[hybrid DFT (HSE06)] rutile SnO2 (P42/mnm), In on Sn's site next to In on Sn's site, charge +1, spin 3/2, about C1 symmetry, nucleus: Sn with 6 O at 2.01 to 2.16 Å, 5.17 Å from the atom with the most spin (remark: a lower, rearranged state exists; a state with opposed spins is lower; the ground state is unsure; the isotropic part lacks core polarization): principal ¹¹⁹Sn hyperfine value (smallest in size) = 36.7 MHz, principal ¹¹⁹Sn hyperfine value (middle in size) = 39.0 MHz, principal ¹¹⁹Sn hyperfine value (largest in size) = 43.7 MHz
[hybrid DFT (HSE06)] ordered Hf0.5Zr0.5O2 (Pc), N_O–Sr_Hf complex, an ordered alloy, in its lowest form at each charge (remark: the supercell may bias an open shell's anisotropy; not checked against measurements): lowest principal value of the elastic dipole (positive if it expands the crystal) (charge 0) = 17.7 eV, middle principal value of the elastic dipole (positive if it expands the crystal) (charge 0) = 21.3 eV, highest principal value of the elastic dipole (positive if it expands the crystal) (charge 0) = 27.8 eV
[PBEsol on HSE06 geometries] monoclinic HfO2 (P21/c), Sn_Hf–Ti_Hf complex, charge +1, spin 1/2, about C1 symmetry, nucleus: Sn with 7 O at 2.03 to 2.37 Å, part of the defect, 2.27 Å from the atom with the most spin: net spin on the atom (in its Voronoi cell) = -0.004 electrons
[rev-vdW-DF2] bare iridium (111) substrate, band of the antisymmetric N-C stretch of CH3 bonded to N (mixed with the rock of CH3 bonded to N; the lower in wavenumber of 2 such; one mode per cell) at the reacting site before the step SiMe3* → SiMe2* + Me* (earlier: SiMe3(NMe2) dissociates at its bond to NMe2), 1.0 nm² cell: mean length of the stretching bonds = 1.476 Å
[RPBE//rev-vdW-DF2] surface reaction SiH(CH3)3_ads → SiH(CH3)2_ads + CH3_ads on Mo(110) with a Si precoverage of 10.7 × 10¹⁴ atoms/cm², 1.12 nm² cell (remark: the clean surface's value is doubtful; it binds differently on the clean surface): energy of the transition state less that on the clean surface, both relative to the gas = 0.17 eV
[HSE06 ΔSCF on r²SCAN geometries] Si2N2O (Cmc21), vacancy of N, charge +3, atom: Si with 2 O at 1.59 to 1.93 Å, 2 N at 1.68 to 1.70 Å and 1 Si at 2.45 Å, 2.7 Å from the defect (remark: such values missed their lab check; metastable, as the same atoms form a lower defect; a lower, rearranged state exists; the frozen core may make Si's shifts 10 to 20% too large): core-level Si 2p binding-energy shift (relative to the perfect crystal) = 2.62 eV
[HSE06 on r²SCAN geometries] amorphous Ga-Zn oxide (Ga:Zn = 2:1), H atom (neighbours Ga at 1.55 Å (which has 3 O); nearest O at 2.68 and 2.72 Å) at interstitial H (charge -1; as H on metal; nearest metals Ga at 1.6 Å, Ga at 3.3 Å, Ga at 3.4 Å, Ga at 3.5 Å and Ga at 3.5 Å) (remark: such values missed their lab check, which had only other elements; a learned potential made the glass; usually not the lowest form at this charge): quadrupole coupling C_Q of ²H = 0.076 MHz, field-gradient asymmetry η = 0.01
[r²SCAN+rVV10] zinc blende GaN with Sr on 4.17% of the cation sites and Ti on 4.17% of the cation sites, stress-free, one quasi-random Ga44Sr2Ti2N48 cell (remark: not checked against measurements): lattice constant a = 4.536 Å
[r²SCAN+rVV10] amorphous In2O3, one H2 molecule, at one cell's lowest site, centred 2.08 Å from the nearest atom of the undisturbed glass, closest contact H to O 1.89 Å, at rest (remark: a learned potential made the glass; for the intact gas, which may also react with the glass): harmonic wavenumber of the guest with the glass held still (highest mode) = 3970 cm-1, harmonic wavenumber of the guest with the glass held still (2nd highest mode) = 910 cm-1, harmonic wavenumber of the guest with the glass held still (3rd highest mode) = 760 cm-1, harmonic wavenumber of the guest with the glass held still (4th highest mode) = 590 cm-1, harmonic wavenumber of the guest with the glass held still (5th highest mode) = 440 cm-1, harmonic wavenumber of the guest with the glass held still (6th highest mode) = 420 cm-1
[transition-state theory with Eckart tunneling on r²SCAN-D4//ωB97X-D3(BJ)] gas-phase reaction TaH3(CH3O)2 + H2 → TaH4(CH3O) + CH3OH (remark: the same calculation in ωB97M-V missed its lab check on rates): log10 of the rate constant in cm³ molecule⁻¹ s⁻¹ (100 °C, high-pressure limit) = -36.1, log10 of the rate constant in cm³ molecule⁻¹ s⁻¹ (200 °C, high-pressure limit) = -29.8, log10 of the rate constant in cm³ molecule⁻¹ s⁻¹ (300 °C, high-pressure limit) = -25.8, log10 of the rate constant in cm³ molecule⁻¹ s⁻¹ (400 °C, high-pressure limit) = -23.2
[DD-r²SCAN] monoclinic O2Zr, Se_O defect, on the O site with 4 Zr neighbours at a mean 2.21 Å, net spin 0 μB at charge +6 and 1 μB at charge +5, in a metastable form at charge +6 (remark: it has rearranged away from the named sites; one charge is never the lowest (negative U); an unsure charge correction): mass-weighted displacement ΔQ between the charge states (+6/+5) = 8.73 amu^½ Å, largest displacement of an atom between the charge states (+6/+5) = 0.71 Å
[harmonic transition-state theory on RPBE//rev-vdW-DF2] reaction Ni(CH3CH(CH2)CH3)(tmeda)Cl* → Ni(CH3C(CH2)CH3)(tmeda)Cl* + H* on Al-terminated Ni2Al3(10-11), tmeda: tetramethylethylenediamine (remark: a pose with a barely broken bond is lower; further bonds break past the saddle): log10 of the backward rate constant in s⁻¹ (300 °C, per site at unit coverages) = 1.7
[PBEsol on HSE06 geometries] AlN, Ge_Al–O_N complex, charge +1, spin 1/2, about Cs symmetry, nucleus: O with 3 Al at 1.83 to 1.84 Å, part of the defect, 2.48 Å from the atom with the most spin (remark: this charge is never the stable one): isotropic ¹⁷O hyperfine coupling a = -140 MHz, axial ¹⁷O hyperfine coupling b (A∥ = a + 2b) = -22.3 MHz, quadrupole coupling eQVzz/h of ¹⁷O = 2.07 MHz, net spin on the atom (in its Voronoi cell) = 0.165 electrons
[HSE06+D3(BJ)] interstitial O atom close to the interface of amorphous HfO2 with single-layer MoS2, 5.5 Å into the amorphous HfO2 from interface 1, bonded to 1 Hf + 1 O at charge +1, bonded to 3 Hf at charge -2 (remark: one site in one model; one charge is only metastable; the glass itself may hold the carrier; this method missed its lab check): transition level above valence band of monolayer MoS2 (+1/0) = -0.05 eV, transition level below conduction band of monolayer MoS2 (+1/0) = 2.17 eV, transition level above valence band of amorphous HfO2 (+1/0) = 0.81 eV, transition level below conduction band of amorphous HfO2 (+1/0) = 4.74 eV
[r²SCAN+rVV10] (001)-oriented polar orthorhombic Hf0.5Zr0.5O2 (space group Pca2_1) between short-circuited oxygen-terminated RuO2(100) electrodes, 8 cation planes thick, ordered alloy, rutile RuO2 strained to fit the film, abrupt single-domain model, polarization counted from cubic fluorite, with 1/2 N added for each outermost cation at its top interface (remark: not checked against measurements): voltage on the top electrode that makes both polarities equally stable (to first order) = 0.68 V
[DFT (r2SCAN)] single quintuple layer of Al2SSe2 in the α-In2Se3 type with S-Al-Se-Al-Se atomic sheets from the bottom, the polar form is the one with its fourfold metal below, in a form with sixfold metals and the middle anion centred (AbCaB), on its own relaxed lattice (remark: not checked against measurements): energy relative to the polar form = 206.61 meV per 5-atom cell
[hybrid DFT (HSE06)] ordered Ga0.25Al0.75P (P-43m), Ni_Al defect, an ordered alloy (remark: this method missed its lab check): highest stable charge = 0.00 e
[r²SCAN+rVV10] vitreous Nb2O5, one N2 molecule, at one cell's lowest site, centred 2.77 Å from the nearest atom of the undisturbed glass, closest contact N to O 2.78 Å, at rest (remark: a learned potential made the glass): harmonic wavenumber of the guest with the glass held still (highest mode) = 2490 cm-1, harmonic wavenumber of the guest with the glass held still (2nd highest mode) = 170 cm-1, harmonic wavenumber of the guest with the glass held still (3rd highest mode) = 140 cm-1, harmonic wavenumber of the guest with the glass held still (4th highest mode) = 130 cm-1, harmonic wavenumber of the guest with the glass held still (5th highest mode) = 110 cm-1, harmonic wavenumber of the guest with the glass held still (6th highest mode) = 60 cm-1
[DD-PBE0 on HSE06 geometries] GaN, Mg_Ga–Mn_Ga complex, charge -1, spin 2, about Cs symmetry, nucleus: Ga with 4 N at 1.92 to 1.96 Å, 3.18 Å from the atom with the most spin, mean of 2 alike: quadrupole coupling eQVzz/h of ⁶⁹Ga = -6.83 MHz, net spin on the atom (in its Voronoi cell) = 0.014 electrons
[hybrid DFT (HSE06)] H interstitial near the Si(111) interface with Si3N4, 4.1 Å into the Si from interface 2, bonded to 2 Si at charge +1, bonded to 1 Si at charge -1 (remark: one site in one model; its depth differs with its charge; this method missed its lab check): effective correlation energy U (charge 0) = 0.10 eV
[r²SCAN+rVV10] bilayer of GaSe-type Ga2SSe (Se-Ga-Ga-S from the bottom) on GaSe-type Ga2SSe (S-Ga-Ga-Se from the bottom) with its upper layer shifted 5/12 of the cell's long diagonal from AbbA AccA stacking, sites lettered from the bottom, anions in capitals, AbbA BaaB is at 1/3 (remark: not checked against measurements): energy relative to AbbA BaaB stacking = 7.29 meV per unit cell, interlayer spacing between the facing atomic planes = 3.403 Å
[optB88-vdW//rev-vdW-DF2] PtF6* → PtF5* + F* step on PtSi(011) with Si termination, axes b < a < c, and 5.7 Cl per nm² preadsorbed, 1.58 nm² cell (remark: the same calculation in rev-vdW-DF2 missed its lab check on clean surfaces' barriers; the surface itself rearranges; the layer rearranges into a higher form than its reference, and a lower one may exist; an adsorbed state may be short-lived; no saddle, as the path falls straight to the products; further bonds break past the saddle): energy of the proposed path's top above the adsorbed reactant = 0.00 eV
[r²SCAN on r²SCAN+rVV10 geometries] vitreous GeO2, reaction Ge-O + HCl → Ge-Cl + H-O of one molecule with one Ge-O bond, lowest found in a search over such bonds (remark: the same calculation in r2SCAN+rVV10 missed its lab check on reaction energies; a learned potential made the glass; the attacked bond doesn't fully break): reaction energy (from the free gas and the empty glass, negative if favourable) = -0.74 eV
[hybrid DFT (HSE06)] monoclinic Ga2O3, Ge_Ga–Zn_Ga complex, charge +1, spin 1/2, on the Ga site with 4 O at a mean 1.84 Å and the Ga site with 4 O at a mean 1.84 Å, about C1 symmetry, nucleus: Ga with 4 O at 1.81 to 1.91 Å, 1.91 Å from the atom with the most spin (remark: the isotropic part lacks core polarization): principal ⁶⁹Ga hyperfine value (smallest in size) = -64.0 MHz, principal ⁶⁹Ga hyperfine value (middle in size) = -65.6 MHz, principal ⁶⁹Ga hyperfine value (largest in size) = -67.7 MHz